| Crystal | Space group | System | Method | p-orbital spin population in the atom's PAW sphere [electrons] |
|---|---|---|---|---|
| α-quartz SiO2 | P3221 | N on O's site next to Sn on Si's site, charge 0, spin 1/2, about C1 symmetry, nucleus: N with 1 Si at 1.71 Å and 1 Sn at 1.99 Å, part of the defect and with the most spin | HSE06 hybrid DFT | 0.564 |